Computed values

| compound | symmetry | case | method | remark | result |
|---|---|---|---|---|---|
| NbC | Fm-3m | H migration by the interstitial mechanism, no tunneling, under 1 bar of H2, as if the solution stayed dilute and no compound formed | r²SCAN+rVV10 + harmonic transition-state theory on rescaled r²SCAN geometries and vibrations | not checked against measurements; the defect's cell may have distorted, which slightly raises its energy; the barrier differs much at the rougher settings that chose the path | log₁₀ of the permeability Φ (atoms m⁻¹ s⁻¹) at 100 °C -13.0; log₁₀ of the permeability Φ (atoms m⁻¹ s⁻¹) at 400 °C 1.5; log₁₀ of the permeability Φ (atoms m⁻¹ s⁻¹) at 800 °C 8.3 |
| Mo (110), bare | - | reaction Mo(CO)6 → Mo(CO)5* + CO* at a full inhibitor layer of trimethoxy(propyl)silane (bound by Si(nPr)(OMe)3 → SiC5H13O2* + CH2O* + ½ H2; 2.0 per nm²), less one molecule per cell,, A = 1.54 nm², P = 10 Pa | transition-state theory on optB88-vdW//r²SCAN+rVV10 | not checked against measurements; from a constrained structure, not a true saddle; the inhibitors move aside, over an unknown barrier; with estimated vibrations | log10 of the surface reaction rate constant relative to the adsorbed state, k in s⁻¹, T = 250 °C 12.7; log10 of the back-reaction rate constant in s⁻¹ at 250 °C 8.7; log10 of the reaction probability at 250 °C 0.0 |
| InP (F-43m) with Mg on 1.56% of the In sites (3.1×10²⁰ cm⁻³) | - | periodic array of neutral dopants, at the undoped r2SCAN+rVV10 lattice, no spin-orbit coupling | DFT (r2SCAN) | not checked against measurements | valence-band shift ΔE_v relative to the undoped crystal, aligned at the host cores 0.022 eV; spectral weight retained by the valence band edge 99 %; Mg contribution to the valence band maximum 0.2 %; E_C(doped) − E_C(undoped) with the host cores aligned 0.040 eV; band-unfolding weight of the CBM state 99 %; Mg-projected weight of the conduction-band edge 0.1 % |
| a-InGaZnO4 (6.9 OH/nm²) | - | C atom (in C6H15O3Si; bonded to 3 H and C; one of 3 alike) of the adsorbed product of the step O-H* + Si(OEt)4 → O-Si(OEt)3* + EtOH, coverage 0.86 × 10¹⁴ cm⁻² | r²SCAN ΔSCF on r²SCAN+rVV10 geometries | its lab check passed, but had no case like this; one small patch, and a learned potential made the glass; the surface is metastable, as it has a lower form; the product may have lower forms | C 1s binding energy (referenced to the vacuum level of the adsorbate-free surface, calibrated to one measured line) 289.72 eV |
| loss of one H atom from adsorbed CH3CHNHCH3 to the Ir(111) surface, leaving CH3CNHCH3* and H* | - | - | harmonic transition-state theory on RPBE//rev-vdW-DF2 | - | log10 of the rate constant of the forward reaction in s⁻¹ at 200 °C 8.1; log10 of the rate constant of the forward reaction in s⁻¹ at 300 °C 9.0; log10 of the rate constant of the forward reaction in s⁻¹ at 400 °C 9.6; 300 °C reverse rate constant per site at unit coverages, log10(k/s⁻¹) 6.7 |
| amorphous mixed oxide of indium, gallium and zinc in the atomic proportions 1:4:1 | - | Zn atom (bonded to 6 O; to 4 O without the defect; 3.45 Å from the defect) at an O vacancy (charge 0; the missing O was bonded to 1 In and 2 Ga; nearest metals In at 1.1 Å, Ga at 1.5 Å, Ga at 3.2 Å, Ga at 3.3 Å and Ga at 3.4 Å) | LAK on r²SCAN geometries | such values missed their lab check; a learned potential made the glass; includes a lasting rearrangement of the glass | ⁶⁷Zn quadrupole coupling C_Q (eQV_zz/h) 18.9 MHz |
| AlN | - | Fe interstitial defect, isotropic average, defect density 1e20 cm-3, +1 charge state, 3 unpaired spins, electron-phonon scattering not included | r²SCAN + T-matrix and Boltzmann transport | this method missed its lab check on dopants that give free carriers; the defect's scattering is probably a little low; leaves out scattering by the defect's spin or reorientation | phonon thermal conductivity at 300 K including only the defect's force-constant perturbation and not its mass 199 W m⁻¹ K⁻¹ |
| Σ37 (750)[001] symmetric tilt grain boundary in fcc Rh | - | - | DFT (r2SCAN) | - | minimum Rh-Rh internuclear distance 2.39 Å |
| molecular N2 at an interstitial site in a-In-Ga-O (In:Ga atomic ratio 1:5) | - | averaged over sites adjacent to voids, E_F at the CBM, relative to N2 gas | DFT (r2SCAN) | a learned potential made the glass; not checked against measurements; without dispersion | formation energy of the defect in the 0 charge state 0.99 eV |
| gaseous ScBr2(NH2) | - | name: amidodibromoscandium | ωB97M-V without VV10//ωB97X-D3(BJ) | - | molecular dipole moment 2.74 D |
| substitutional N at the O site in a-InGaZnO with In:Ga:Zn = 10:1:1 | - | in place of an O atom that was bonded to four In atoms at 2.11, 2.18, 2.20 and 2.44 Å | hybrid DFT (HSE06) | a learned potential made the glass; not checked against measurements, and a related check on crystals missed; a single hole may be bound too weakly; one site in one model | U_eff -0.57 eV |
| nitrided SiO2 on Si(001) | - | Si atom (bonded to 3 Si at 2.30 to 2.41 Å; 0.0 Å from the defect's centre; 1.0 Å into the Si from the interface) at a Si dangling bond (backed by three Si, a centre of the Pb family) (charge -1; 1.0 Å into the Si from the interface) in a stack | HSE06 ΔSCF | atoms' shifts narrowly missed their lab check; one small model of the interface; the frozen core made Si's shifts 12% too large in test molecules | Si 2p core-level shift relative to the mean binding energy inside defect-free Si -1.31 eV |
| the aqueous cleavage of the B-O bond of B(OH)2-OSi(OH)3 (a cluster model of borosilicate glass) by acid hydrolysis with H3O⁺ | - | no further explicit waters, etchant at 1 mol/L, associative path | ωB97M-V/C-PCM//B3LYP-D4 | this method missed its lab check; with so few waters the separated reactants lie too high, so the etchant seems too reactive | activation free energy at 25 °C (largest rise from the reactants or any earlier minimum) 73.1 kJ/mol; lg(k/s⁻¹) per bond from Eyring theory at 25 °C and c(etchant) = 1 mol/L 0.0 |
| gaseous Ta(NtBu)H | - | name: (tert-butylimido)hydridotantalum | binary-encounter-Bethe (BEB) theory on Hartree-Fock orbitals with an ωB97M-V threshold | not checked against measurements; Hartree-Fock's electronic state may differ from DFT's; a ground state's spin is unsure; spin-contaminated; lacks the spin-orbit correction | ⟨σ_ion v⟩ for Maxwellian electrons at kT_e = 2 eV 1.6e-15 m³/s; ⟨σ_ion v⟩ for Maxwellian electrons at kT_e = 3 eV 8e-15 m³/s; ⟨σ_ion v⟩ for Maxwellian electrons at kT_e = 5 eV 3.7e-14 m³/s; ⟨σ_ion v⟩ for Maxwellian electrons at kT_e = 10 eV 1.5e-13 m³/s |
| an extra Mo atom in hydrogenated amorphous silicon carbide (SiC:H) with 42% H | - | Fermi level at mid-gap | PBEsol on r²SCAN geometries | not checked against measurements; the glass is a bond-switching model; no lower charge was tried | preferred charge state 0.00 e |
| bare rutile TiO2(110) | - | ordered monolayer of the phosphonic acid C8H19O3P (R-PO(OH)2 → RPO3H* + H*, R = octyl, H* on a surface anion), coverage 2.61 molecules nm⁻², 1 per surface cell | rev-vdW-DF2 | this kind of calculation missed its lab check; sensitive to the slab's thickness | film thickness from the topmost atom of the uncoated substrate to the topmost atom of the monolayer, ignoring hydrogen 6.5 Å |